1. Ti6RhSe2 (space group P-62m): r2SCAN DOS(EF) 0.59 per eV per atom
2. Y3Mg2Ru (space group Cmmm): r2SCAN DOS(EF) 0.50 per eV per atom
3. Zr4GaN2 (space group Cmcm): r2SCAN DOS(EF) 0.34 per eV per atom
4. La2AgAs (space group Cmcm): r2SCAN+rVV10 DOS(EF) 0.52 per eV per atom
5. Ti11Ni4Zn9 (space group Cmmm): r2SCAN DOS(EF) 0.61 per eV per atom
6. La2Rh2GeSi (space group P4mm): r2SCAN DOS(EF) 0.45 per eV per atom
7. Ca5LaS6 (space group C2/m): r2SCAN DOS(EF) 0.20 per eV per atom
8. Y3AgGa (space group Cmcm): r2SCAN DOS(EF) 0.63 per eV per atom
9. Sr3Sn2N2 (space group P2_1/m): r2SCAN+rVV10 DOS(EF) 0.19 per eV per atom
10. Ag6In3Ga2 (space group P-1): r2SCAN DOS(EF) 0.27 per eV per atom
11. YMgRhCu (space group F-43m): r2SCAN DOS(EF) 0.64 per eV per atom
12. Sr2MgAg2 (space group C2/c): r2SCAN DOS(EF) 0.54 per eV per atom